Calculated properties

Compound & Symmetry & Case & Method & Remark & Result \\
\hline
TaMoIr$_2$Co$_4$ & Amm2, no. 38 & neutral iridium on the molybdenum site, 32-atom supercell & r2SCAN & - & mean outward displacement of first-shell atoms from the defect site -0.009 Å; maximum change in position of a host atom 0.022 Å \\
ThOs$_2$ & Fd-3m, no. 227 & neutral vacant thorium site, 24-atom supercell & r2SCAN & - & mean outward displacement of first-shell atoms from the defect site -0.078 Å; maximum change in position of a host atom 0.280 Å \\
Cd$_3$ZnSn$_2$O$_8$ & Imm2, no. 44 & neutral cadmium on the tin site, 28-atom supercell & r2SCAN & - & mean outward displacement of first-shell atoms from the defect site 0.155 Å; maximum change in position of a host atom 0.205 Å \\
Hf$_2$TiRh$_2$NiAl$_3$ & Amm2, no. 38 & neutral aluminum on the rhodium site, 27-atom supercell & r2SCAN & - & mean outward displacement of first-shell atoms from the defect site 0.071 Å; maximum change in position of a host atom 0.113 Å \\
Ca$_4$Ag$_3$Ge & R-3m, no. 166 & neutral vacant silver site (next to 6 Ag and 8 Ca), 32-atom supercell & r2SCAN & - & mean outward displacement of first-shell atoms from the defect site 0.012 Å; maximum change in position of a host atom 0.053 Å \\
Hf$_3$C$_2$Si & P6$_3$/mmc, no. 194 & neutral vacant silicon site, 36-atom supercell & r2SCAN & - & mean outward displacement of first-shell atoms from the defect site -0.024 Å; maximum change in position of a host atom 0.076 Å \\
Nb$_2$CuZn$_3$ & P6$_3$/mmc, no. 194 & neutral vacant copper site, 36-atom supercell & r2SCAN & doubtful: the result may have an error that comes from the set-up or the analysis & mean outward displacement of first-shell atoms from the defect site -0.084 Å \\
MgIrZn$_2$O$_6$ & R3, no. 146 & neutral vacant iridium site, 40-atom supercell & r2SCAN & - & mean outward displacement of first-shell atoms from the defect site 0.232 Å; maximum change in position of a host atom 0.571 Å \\
Ta$_2$Nb$_3$C$_2$N$_3$ & P3m1, no. 156 & neutral vacant nitrogen site (site 2 of 3), 40-atom supercell & r2SCAN & - & mean outward displacement of first-shell atoms from the defect site 0.028 Å; maximum change in position of a host atom 0.029 Å \\
CaNi$_3$O$_4$ & Pm-3n, no. 223 & neutral vacant nickel site, 32-atom supercell & r2SCAN & - & mean outward displacement of first-shell atoms from the defect site 0.150 Å; maximum change in position of a host atom 0.150 Å \\
TiNbGaC & P-3m1, no. 164 & neutral niobium on the gallium site, 32-atom supercell & r2SCAN & - & mean outward displacement of first-shell atoms from the defect site 0.015 Å; maximum change in position of a host atom 0.065 Å \\
Sr3Pd4Bi2Sb2 & P-3m1 & neutral Pd vacancy (3-fold site), 44-atom cell & PBEsol & - & mean outward displacement of first-shell atoms from the defect site 0.090 Å; maximum change in position of a host atom 0.091 Å \\
HgZn$_3$S$_4$ & Pm, no. 6 & neutral vacant sulfur site (site 4 of 4), 32-atom supercell & HSE06 & - & mean outward displacement of first-shell atoms from the defect site -0.175 Å; maximum change in position of a host atom 0.753 Å \\
MgRhPdGa & F-43m, no. 216 & neutral vacant magnesium site, 32-atom supercell & r2SCAN & - & mean outward displacement of first-shell atoms from the defect site -0.047 Å; maximum change in position of a host atom 0.056 Å \\
TaMnRuGa & F-43m, no. 216 & neutral vacant tantalum site, 32-atom supercell & r2SCAN & doubtful & mean outward displacement of first-shell atoms from the defect site -0.329 Å; maximum change in position of a host atom 0.679 Å \\
Mg$_6$ZnGa & C2/m, no. 12 & neutral vacant magnesium site (next to 1 Ga, 10 Mg and 1 Zn), 32-atom supercell & r2SCAN & - & mean outward displacement of first-shell atoms from the defect site -0.085 Å; maximum change in position of a host atom 0.254 Å \\
Ga$_6$N$_4$PAs & P3m1, no. 156 & neutral vacant nitrogen site (site 2 of 4), 36-atom supercell & r2SCAN & - & mean outward displacement of first-shell atoms from the defect site -0.026 Å; maximum change in position of a host atom 0.287 Å \\
Ga$_6$N$_3$P$_2$As & Pm, no. 6 & neutral vacant nitrogen site (site 2 of 3), 24-atom supercell & r2SCAN & - & mean outward displacement of first-shell atoms from the defect site 0.014 Å; maximum change in position of a host atom 0.382 Å \\
TiNbCSn & P-3m1, no. 164 & neutral vacant niobium site, 32-atom supercell & r2SCAN & - & mean outward displacement of first-shell atoms from the defect site -0.020 Å; maximum change in position of a host atom 0.139 Å \\
Rh2ZnB & P21/m & neutral Zn vacancy, 32-atom cell & r2SCAN & - & mean outward displacement of first-shell atoms from the defect site -0.019 Å; maximum change in position of a host atom 0.056 Å \\
RuSn & Pm-3m, no. 221 & neutral vacant tin site, 32-atom supercell & r2SCAN & - & mean outward displacement of first-shell atoms from the defect site 0.075 Å; maximum change in position of a host atom 0.128 Å \\
Hf$_2$ZrNbS$_8$ & Pm, no. 6 & neutral vacant sulfur site (site 5 of 8), 24-atom supercell & r2SCAN+D3(BJ) & - & mean outward displacement of first-shell atoms from the defect site 0.059 Å; maximum change in position of a host atom 0.094 Å \\
PbN3Cl & P21/m & neutral N vacancy (site 1 of 3), 40-atom cell & HSE06 & - & mean outward displacement of first-shell atoms from the defect site -0.787 Å; maximum change in position of a host atom 0.836 Å \\
AuAlS$_2$ & P2/c, no. 13 & neutral vacant aluminum site, 32-atom supercell & r2SCAN & - & mean outward displacement of first-shell atoms from the defect site 0.064 Å; maximum change in position of a host atom 0.185 Å \\